Computed values

Calculations on the reaction CH2OH* → CH2* + OH* on Ir(211) with RPBE//rev-vdW-DF2 yield an intrinsic activation energy of the surface step, from the adsorbed reactant of 0.45 eV.